Q: What does r2SCAN give for SnTiF6 (R-3, no. 148)?
A: The density is 3.70 g/cm³ and the cohesive energy is 4.82 eV/atom.

Q: What does r2SCAN give for He_i in Ti3C2Sb (P63/mmc, no. 194)?
A: The binding energy of one added He atom is -3.78 eV, the volume that one added He atom takes up is 9.9 Å³ and the change of the cell's net moment with one He atom added is 0.00 μB.

Task: estimate the r²SCAN+rVV10 result for Sm3Sc(HO2)(SeO4)4(OH)3·4H2O (P1).
Answer: bulk modulus 54 GPa

Q: What does r2SCAN give for Ru2Y5O12 (C2/m, no. 12)?
A: The formation energy is -3.0 eV/atom.

Q: What does r2SCAN give for Al5Ga2Cu (Cmcm, no. 63)?
A: The density is 4.31 g/cm³, the energy above competing phases is 71 meV/atom, the cohesive energy is 3.45 eV/atom and the states at Fermi level is 0.33 per eV per atom.

Task: estimate the r²SCAN+rVV10 result for ScGdRb2O4 (Pnnm, no. 58).
Answer: net magnetic moment 0.0 μB/atom

Q: What does r2SCAN give for Ti16Bi8O43 (P1, no. 1)?
A: The formation energy is -2.8 eV/atom.

Task: estimate the r²SCAN+U+rVV10 result for CoNi2NaO4 (Cmmm, no. 65).
Answer: net magnetic moment 0.0 μB/atom